## Cr4AlB4 (Immm)
r2SCAN results
highest magnetic moment on any atom: 0.63 μ_B
volume magnetization μ_0M: 0.00 T
spin polarization ratio at the Fermi energy (absolute value): 0.00 %
energy of the lowest non-ferromagnetic order relative to the ferromagnetic state: -4.8 meV per magnetic atom

## RuSrO5 (P21/c)
r2SCAN results
magnetic moment per atom: 0.29 Bohr magnetons per atom

## SnTiFeO6 (P21)
r²SCAN+U+rVV10 results
ρ_calc: 5.16 g/cc
decomposition energy (negative if stable): 81 meV/atom

## SiSe (Cmcm)
r²SCAN+rVV10 results
ρ_calc: 3.62 g/cc
decomposition energy (negative if stable): 49 meV/atom
cohesive energy E_c: 4.09 eV atom⁻¹
DOS at E_F: 0.01 per eV per atom